Computed values

r2SCAN+rVV10 predicts that the (101) surface of Ag2HgSnTe4 [I-42m] (remark: perhaps lowered by a distortion) has a surface energy of 0.36 J m-2.
r2SCAN predicts that BaGa₂As₂O₇(11-26) surface [R32] has a surface energy of 0.82 J m-2.
r2SCAN+rVV10 gives Hg₃TeSe₂(010) surface [Cc] a surface energy of 0.26 J m-2.
r2SCAN+rVV10 predicts that Ba₃Bi₅(001) surface [Fdd2] has a surface energy of 0.48 J m-2.
r2SCAN predicts that MoB₃(01-15) surface [R-3m] has a surface energy of 3.26 J m-2.
r2SCAN gives Ni₆SiAs(221) surface [Cmcm] (no spin) (remark: perhaps lowered by a distortion) a surface energy of 1.77 J m-2.
r2SCAN+rVV10 gives the (100) face of hafnon (HfSiO₄) a surface energy of 1.37 J m-2.
r2SCAN+U gives Ca₂MnSnO₆(010) surface [P2₁/c] a surface energy of 1.45 J m-2.
r2SCAN predicts that the (111) surface of Sr2ScSbO6 [P21/c] has a surface energy of 1.43 J m-2.
r2SCAN+rVV10 gives C₈N₂F₄(110) surface [C2] a surface energy of 0.17 J m-2.
r2SCAN+rVV10 gives chalcopyrite BeSnAs₂(114) surface a surface energy of 1.06 J m-2.
r2SCAN gives the (001) surface of SrSiO3 [P-1] a surface energy of 0.46 J m-2.
r2SCAN predicts that Tl₂GeS₃(110) surface [P-1] has a surface energy of 0.13 J m-2.
r2SCAN predicts that MoGeSi(001) surface [P4/nmm] has a surface energy of 1.52 J m-2.
r2SCAN predicts that the (120) surface of InGa3N4 [Pmn21] has a surface energy of 1.78 J m-2.
r2SCAN+U gives orthorhombic Gd₂TiO₅(210) surface a surface energy of 0.87 J m-2.